Computed values

Calculations on CaTi2IrO8 (Cmmm) with r2SCAN shifted to the HSE06 gap yield a refractive index along the a axis at 589 nm of 2.76, a refractive index n along [010] at λ = 589 nm of 4.15 and a n_c(589 nm) of 2.97. With r2SCAN, we obtain for intermetallic NbFeNi14 (P4/mmm, No. 123) a number of electrons in occupied 4d states per Nb atom of 4.5, a centroid of the occupied Nb 4d PDOS (E_F = 0) of -3.62 eV, a number of electrons in occupied 3d states per Fe atom of 6.5, a centroid of the occupied Fe 3d PDOS (E_F = 0) of -3.76 eV, a number of electrons in occupied 3d states per Ni atom of 8.8 and a centroid of the occupied Ni 3d PDOS (E_F = 0) of -2.27 eV. Calculations on intermetallic CaSc2Zn3 (P4/mmm, No. 123) with r2SCAN yield a bulk modulus K of 63 GPa. Calculations on HgCdNiF6 (mercury cadmium nickel fluoride) (P-31c, No. 163) with HSE06 yield a calculated energy gap of 3.49 eV. Calculations on Ba4BiSbO (Cmcm, No. 63) with HSE06 yield a calculated minimum direct energy gap of 1.10 eV, a calculated E_gap with SO coupling of 0.66 eV and a calculated minimum direct band gap with spin-orbit coupling of 0.66 eV. With r2SCAN+SOC, we obtain for CsAcNb2O7 (cesium actinium niobium oxide) (P4/mmm, No. 123) a spin-orbit-induced spin splitting in the valence band of 0.00 meV, a linear-in-k valence-band spin-splitting parameter of 0.00 eV Å, a spin-orbit-induced spin splitting in the conduction band of 0.00 meV and a spin-splitting strength α in the conduction band of 0.00 eV Å. Calculations on Ti2MnPdSb2 (titanium manganese palladium antimonide) (R3m, No. 160) with r2SCAN yield an average volume per atom of 19.2 A^3/atom. Calculations on Cs3Rb2VF9 (P-1) with r2SCAN+U yield a VB1–VB2 splitting in the spin channel of the VBM of 0.67 eV and a magnitude of the VBM offset between spin channels of 0.69 eV.